Computed values

compound, symmetry, system, theory, remark, result
CH2CH* fragmentation step giving CH2* + CH* on an Rh(211) slab, -, -, RPBE//rev-vdW-DF2, -, forward activation barrier from the adsorbed reactant 1.13 eV
low quartz (SiO2), -, "Se-on-O substitution, charge -1, spin 1/2, about C1 symmetry, nucleus: O with 2 Si at 1.59 to 1.67 Å, 1.67 Å from the atom with the most spin", hybrid DFT (HSE06), this charge is never the stable one, p-orbital spin population in the atom's PAW sphere 0.008 electrons
PdBe5, F-43m, r2SCAN structure, r2SCAN+SOC, -, average Fermi velocity 5.28 ×10⁵ m/s
amorphous Ga-Zn oxide (Ga:Zn = 1:1), -, "H atom (neighbours Zn at 1.63 Å (which has 2 O), Zn at 1.64 Å (3 O); nearest O at 2.76 and 2.82 Å) at an O vacancy holding one H (charge 0; as H on metal; the missing O was bonded to 1 Ga and 3 Zn; nearest metals Zn at 1.7 Å, Zn at 2.0 Å, Ga at 2.2 Å, Zn at 2.7 Å and Ga at 3.3 Å)", HSE06 on r2SCAN geometries, a learned potential made the glass; this form is never the stable one in HSE06, atomic s spin population ρs in the PAW sphere 0.027 electrons
"water-induced Ge–H bond rupture in Ge(SiH3)2F–H, a cluster model for SiGe, in aqueous solution", -, "pure water, 3 explicit water molecules added, via the associative pathway", B3LYP-D4/C-PCM, this method missed its lab check; ωB97M-V's barriers for Ge and SiGe are far above those from measured etch rates, increase in Gibbs energy at 25 °C across the pair of points setting the barrier in ωB97M-V 133.9 kJ/mol
SrCd, Pm-3m, -, RPBE + Boltzmann transport with electron-phonon scattering, the same calculation in r2SCAN missed its lab check, "phonon contribution to the electrical resistivity at 295 K 20.0 uOhm cm; electron mean free path λ at 295 K, from the ρλ product and the phonon-limited resistivity 7.50 nm"
the gas-phase dissociative ionization e⁻ + MoCl4(NMe2) → MoCl4⁺ + NMe2 + 2 e⁻, -, -, PBE0-D3(BJ)//ωB97X-D3(BJ), not checked against measurements, thermochemical onset at 0 K 10.52 eV
SnO2 (P42/mnm) at a substitutional Cl doping level of 8.6×10²⁰/cm³ (1.56% of O positions), -, "neutral dopant superlattice, r2SCAN cell parameters of the undoped host, mm2 (C2v) symmetry at the dopant, SOC excluded", HSE06 on r2SCAN geometries, "not checked against measurements; another form is close in energy, and other methods may prefer it", impurity scattering potential for electrons (rms matrix element times cell volume) at q = 0.66 Å⁻¹ and 1.28 eV from the conduction band edge 51 eV Å³
reactant adduct in the vapor-phase ligand-exchange step PtCl2(CO)2 + SiH2I2 → PtClI(CO)2 + SiH2ClI, -, 2S+1 = 1, r2SCAN-D4//ωB97X-D3(BJ), not checked against measurements, relative enthalpy ΔH at 298 K (isolated reactants taken as zero) -15.4 kJ/mol
RuSi, "Pm-3m, no. 221", "tensile axis ∥ [100], all other σij = 0", DFT (r2SCAN), past the first instability in r2SCAN, strain energy at 8.8% tensile strain 111.5 meV per atom; strain energy at 10% tensile strain 138.4 meV per atom; strain energy at 10.9% tensile strain 158.5 meV per atom; strain energy at 12.5% tensile strain 192.4 meV per atom; strain energy at 15% tensile strain 243.3 meV per atom
"titanium-doped HfO2 in the polar Pca2_1 phase, Ti on 6.25% of cation sites", -, "ε = -3% (biaxial), (111) film, Hf30Ti2O64 SQS supercell, uniform P reversal, spacer and polar layers trading places", HSE06 on r2SCAN+rVV10 geometries, not checked against measurements, activation barrier for ferroelectric switching 21.4 meV per formula unit
gaseous (CH2SiCl2)2, -, "name: 1,1,3,3-tetrachloro-1,3-disilacyclobutane", PBE0-D3(BJ)//ωB97X-D3(BJ), this method's mean absolute error is over its lab check's limit, adiabatic electron affinity 0.67 eV
NaAuIn2, Cmcm, "r2SCAN structure, axes a < c < b", r2SCAN + Boltzmann transport with a constant relaxation time, this method missed its lab check on Hall coefficients for a constant mean free path; the mean Hall coefficient's sign depends on the scattering that is assumed, "low-field Hall coefficient R0 for H ∥ a at T = 295 K -2.73 ×10⁻¹⁰ m³/C; ordinary RH (B ∥ b, B → 0, 295 K) -0.359 ×10⁻¹⁰ m³/C; normal Hall coefficient at 295 K in a weak magnetic field parallel to c (negative for n-type conduction) 2.26 ×10⁻¹⁰ m³/C; ordinary ⟨RH⟩ (295 K, B → 0, orientation average) -0.275 ×10⁻¹⁰ m³/C"
reaction IrCl(CO)3(g) + 1/4 Si2H6(g) → Ir(s) + 1/2 SiCl2(g) + 3 CO(g) + 3/4 H2(g), -, -, optB88-vdW//rev-vdW-DF2, "this method missed its lab check, putting depositions too far uphill", "E_elec(products) − E_elec(reactants) 1.82 eV; free energy change of the reaction at 200 °C, 1 bar of each gas -0.29 eV; free energy change of the reaction at 300 °C, 1 bar of each gas -0.69 eV; free energy change of the reaction at 400 °C, 1 bar of each gas -1.08 eV"
amorphous ternary oxide containing indium and gallium in a mole ratio of 1 to 1, -, "O atom (bonded to 2 In and 2 Ga; to 1 In and 2 Ga without the defect; 2.35 Å from the defect) at interstitial H (charge -1; as H on metal; nearest metals Ga at 1.7 Å, In at 2.0 Å, Ga at 3.3 Å, In at 3.3 Å and In at 3.4 Å)", DFT (r2SCAN), such values missed their lab check; a learned potential made the glass; usually not the lowest form at this charge, ¹⁷O quadrupolar coupling constant C_Q 2.83 MHz; quadrupolar asymmetry parameter ηQ 0.30
amorphous oxide with a metal composition of In:Ga:Zn = 2:1:1, -, "In atom (neighbours O at 2.06, 2.15, 2.18, 2.20 and 2.28 Å; nearest metal In at 3.32 Å; 4.73 Å from the defect) at an O vacancy (charge +1; the missing O was bonded to 2 In and 2 Zn; nearest metals Zn at 1.8 Å, Zn at 1.9 Å, In at 2.0 Å, In at 2.4 Å and Ga at 3.7 Å)", HSE06 on r2SCAN geometries, not checked against measurements; a learned potential made the glass; it may ionize in a larger cell; this method's Ga and In couplings were 30 to 70% too small in two measured radicals; the isotropic part lacks core polarization; this form is never the stable one in HSE06, isotropic hyperfine constant A_iso of ¹¹⁵In 170 MHz; weakest principal hyperfine coupling to the indium-115 nucleus 167 MHz; middle eigenvalue of the In-115 hyperfine matrix (ordered by magnitude) 168 MHz; largest-magnitude principal value of the ¹¹⁵In hyperfine tensor 175 MHz